Simulation summary

## C2H4(ads) on bare monoclinic-phase HfO2(-111), molecularly adsorbed at 0.76 per nm²
r2SCAN+rVV10 results
shortest bond from adsorbate C to surface Hf: 2.90 Å
largest adsorption-induced change in C-C bond length: 0.009 Å
largest-magnitude change in C-H bond length on adsorption (signed): 0.003 Å